{"formula": "a shorted capacitor of wurtzite Al0.67Sc0.33N (0001) between Ru(0001) electrodes", "case": "8 cation planes thick, ordered alloy with zigzag chains of the rarer cation, hcp Ru strained to fit the film, abrupt single-domain model, with 2/3 N added for each outermost cation at its top interface, polarized away from the top interface, at the interface that the polarization points toward", "xc": "r2SCAN+rVV10", "remark": "not checked against measurements", "areal density of contacts from the film's Al to the electrode's Ru [per nm²]": 15.7, "shortest length of contacts from the film's Al to the electrode's Ru [Å]": 2.60, "mean length of contacts from the film's Al to the electrode's Ru [Å]": 2.85, "areal density of contacts from the film's Sc to the electrode's Ru [per nm²]": 14.5, "shortest length of contacts from the film's Sc to the electrode's Ru [Å]": 2.79, "mean length of contacts from the film's Sc to the electrode's Ru [Å]": 3.24}